Formula, Space group, Method, Atomic volume [Å3/atom]
RuNiGe₄, #166, PBEsol, 15.9